[Rh(C₃H₄N₂)(H₂O)₅]³⁺(aq) (octahedral, singlet, ligand bound by 1 ring N, protonated at ring N; ligand, in any protonation state: imidazole) was studied in B3LYP-D4/C-PCM with no outer waters, where its bond length from Rh to the ligand's ring N equals 1.993 Å, its shortest bond length from Rh to water equals 2.045 Å and its longest bond length from Rh to water equals 2.098 Å.